Computed values

Within PET-MAD-S 1.6+D3(BJ) (machine-learned potential), neutral interstitial Hg in trigonal MgHg3Zn2Te6 (P3m1) (36-atom cell, from the pure elements) is found to have a formation energy of 1.64 eV.

tetragonal ThCuPO (P4/nmm) was studied in EV93, where its DOS near EF (about ±0.2 eV) equals 0.046 states/eV per atom.

Within r2SCAN, neutral interstitial Pt in tetragonal SrMg2PtGe (I4mm) (25-atom cell, from the pure elements) is found to have a formation energy of 0.07 eV.

A Sn-for-Zr substitution in a sheet of ordered Hf0.6Zr0.4Se2 (1 in 4) was studied in HSE06, where its ionization potential (IP) equals 6.28 eV.

A neutral Mo-on-vanadium antisite in tetragonal V2MoFe (P4/mmm) (32-atom cell) was studied in r2SCAN, where its avg. 1NN radial relaxation around the defect (+ outward, − inward) equals 0.023 Å and its maximum displacement of a host atom from its unrelaxed position equals 0.026 Å.

Ta8V (I4/mmm) was studied in r2SCAN, where its lattice parameter a equals 9.825 Å and its cell parameter along the c axis equals 3.269 Å.

A neutral Y vacancy (next to 4 Bi and 2 Sb) in monoclinic Y4SbBi3 (P2/c) (32-atom cell, from the pure elements) was studied in PBEsol, where its formation energy equals 4.22 eV.

A neutral Zr vacancy (14-fold site) in rhombohedral Zr4O (R-3) (30-atom cell) was studied in TM, where its DOS near EF (about ±0.4 eV) equals 0.778 states/eV per atom.

orthorhombic ordered Nb2MoSi0.5Ge1.5 (Amm2) was studied in PBEsol, where its volume per atom equals 15.7 Å³ per atom.

The (100) surface of V3PtN (C2/m) (13.2 Å film) was studied in vdW-DF-C09, where its vacuum work function equals 4.59 eV.

Within MS-B86bl, W substituting for V (site 1 of 3) in V5Mo (P-3m1) (1 in 30) is found to have a DOS near EF (about ±0.4 eV) of 1.357 states/eV per atom.

A neutral Pd-on-Te antisite (3-fold site) in rhombohedral Pd2Te3 (R-3m) (35-atom cell) was studied in HSE12s, where its DOS near EF (about ±0.4 eV) equals 0.450 states/eV per atom.